Simulation summary

Within HSE06 on r2SCAN+rVV10 geometries, a free-standing (010) film of 6 cation layers cut from monoclinic (P21/c) ZrO2 (with 1 H2O taken up on each face per 27 Å² cell) (remark: not checked against measurements) is found to have an energy relative to the bulk monoclinic (P21/c) phase and free H2O at 0 K of 172.3 meV per cation.

Within PBEsol on r2SCAN+rVV10 geometries, a freestanding Hf0.5Zr0.5O2 membrane with (010) faces and 6 cation layers, derived from the polar oIII polymorph (Pca2_1) (c-axis polarization, alternating hafnium and zirconium planes, H2O uptake of 4 per 27 Å² per side) (remark: not checked against measurements) is found to have an energy relative to the bulk monoclinic (P21/c) phase and free H2O at 0 K of -233.6 meV per cation and an energy of the crystal that it was cut from relative to the bulk monoclinic (P21/c) phase of 55.2 meV per cation.